Simulation summary

According to diffusion Monte Carlo on cohesion (with LDA's fixed nodes, against r²SCAN), Ba₂Ca₂Sb₂O (I4/mmm, No. 139) has a diffusion Monte Carlo correction to the cohesive energy of -0.12 eV/atom.

At the diffusion Monte Carlo on cohesion (with LDA's fixed nodes, against r²SCAN+rVV10) level, SiF4 (I-43m) shows a diffusion Monte Carlo correction to the cohesive energy of 0.04 eV/atom.

At the diffusion Monte Carlo on cohesion (with LDA's fixed nodes, against r²SCAN+rVV10) level, ZrP₂S₆ (C2/m, No. 12) shows a diffusion Monte Carlo correction to the cohesive energy of -0.20 eV/atom.

At the diffusion Monte Carlo on cohesion (with LDA's fixed nodes, against r²SCAN) level, BaSiF₆ (R3̄m, No. 166) shows a diffusion Monte Carlo correction to the cohesive energy of 0.01 eV/atom.

At the diffusion Monte Carlo on cohesion (with LDA's fixed nodes, against r²SCAN) level, Mg₅I₂O₁₂ (R3̄, No. 148) shows a diffusion Monte Carlo correction to the cohesive energy of -0.16 eV/atom.

At the diffusion Monte Carlo on cohesion (with LDA's fixed nodes, against r²SCAN+rVV10) level, As₂Te₂Se (R3̄m, No. 166) shows a diffusion Monte Carlo correction to the cohesive energy of -0.22 eV/atom.

According to diffusion Monte Carlo on cohesion (with LDA's fixed nodes, against r²SCAN), rhombohedral Al₄C₃ has a diffusion Monte Carlo correction to the cohesive energy of -0.02 eV/atom.

At the diffusion Monte Carlo on cohesion (with LDA's fixed nodes, against r²SCAN) level, kyanite (Al2SiO5) (P-1) shows a diffusion Monte Carlo correction to the cohesive energy of -0.01 eV/atom.

At the diffusion Monte Carlo on cohesion (with LDA's fixed nodes, against r²SCAN+rVV10) level, Be₄P₂Te (P4₂/nmc, No. 137) shows a diffusion Monte Carlo correction to the cohesive energy of -0.37 eV/atom.

At the diffusion Monte Carlo on cohesion (with LDA's fixed nodes, against r²SCAN) level, LiAlH₄ (P2₁/c, No. 14) shows a diffusion Monte Carlo correction to the cohesive energy of 0.01 eV/atom.

According to diffusion Monte Carlo on cohesion (with LDA's fixed nodes, against r²SCAN), MgBe8P6 (P2/m) has a diffusion Monte Carlo correction to the cohesive energy of -0.27 eV/atom.

At the diffusion Monte Carlo on cohesion (with LDA's fixed nodes, against r²SCAN+rVV10) level, Mg₃TeO₆ (R3, No. 146) shows a diffusion Monte Carlo correction to the cohesive energy of -0.30 eV/atom.

According to diffusion Monte Carlo on cohesion (with LDA's fixed nodes, against r²SCAN), Ba(BF₄)₂ (Fddd, No. 70) has a diffusion Monte Carlo correction to the cohesive energy of -0.02 eV/atom.

According to diffusion Monte Carlo on cohesion (with LDA's fixed nodes, against r²SCAN), CO2 (P42/mnm) has a diffusion Monte Carlo correction to the cohesive energy of -0.06 eV/atom.

According to diffusion Monte Carlo on cohesion (with LDA's fixed nodes, against r²SCAN), Al₂Se₃ (Cc, No. 9) has a diffusion Monte Carlo correction to the cohesive energy of 0.05 eV/atom.

At the diffusion Monte Carlo on cohesion (with LDA's fixed nodes, against r²SCAN) level, CaI2 (P42/mnm) shows a diffusion Monte Carlo correction to the cohesive energy of 0.05 eV/atom.